DFT results

1. iron silicide Fe₈Si (space group I4/mmm, #139), (301) surface: r2SCAN meta-GGA work function Φ 4.77 eV
2. lanthanum copper nitride La₃CuN₃ (space group P4/mmm, #123): r²SCAN+rVV10 formation energy -1.34 eV atom⁻¹